DFT results

SiGe [Cm, #8], (001) biaxial strain, ε = +2% by PBE (remark: doubtful: the gap is so narrow that the bands may be inverted) -> direction-averaged hole mass mh (harmonic mean) 0.110 m₀
rubidium hydroxide [Cmcm, #63] by r2SCAN -> direction-averaged hole mass mh (harmonic mean) 2.011 m₀
SnZrPb₂O₆ [Cm, #8], (001) biaxial strain, ε = +1.2% by PBEsol (remark: doubtful) -> direction-averaged hole mass mh (harmonic mean) 0.698 m₀
SnSi₆C₇ [R3m, #160], ε_[0001] = -2.25%, uniaxial by PBEsol -> direction-averaged hole mass mh (harmonic mean) 0.639 m₀, energy relative to the unstrained structure 8.922 meV atom⁻¹, σ_uniaxial (tensile > 0) -11.44 GPa
Al₂GaScO₆ [R3, #146] by PBE (remark: doubtful) -> direction-averaged hole mass mh (harmonic mean) 1.099 m₀
BaCaMg4P4 [P2/m] by GLLB-SC -> direction-averaged hole mass mh (harmonic mean) 0.427 m₀
silica [C2/c, #15], uniaxially strained by -2.25% along [100], zero transverse strain by GLLB-SC (remark: doubtful) -> direction-averaged hole mass mh (harmonic mean) 3.922 m₀
AlGaP₂ [R3m, #160], under 6 GPa by revPBE+D3(BJ) -> direction-averaged hole mass mh (harmonic mean) 0.291 m₀